Computed values

We ran DFT-r2SCAN on Sc3Ni7Al2 (R-3m) and found that its V/N is 13.6 Å3/atom.

We ran DFT-HSE06 on trigonal Cs3KZn2Cl8 (P-3m1) and found that its calculated minimum direct band gap is 6.16 eV and its calculated band gap with SOC is 6.12 eV.

When Cs3AlSb2 (Ibam) is calculated with DFT-HSE06, the calculated minimum direct band gap is 1.23 eV, the calculated band gap with SOC is 1.22 eV and the calculated smallest same-k valence-to-conduction gap with SOC is 1.22 eV.

We ran DFT-r2SCAN on Ni5CuGe3 (P63/mcm) and found that its DOS at EF is 0.44 per eV per atom.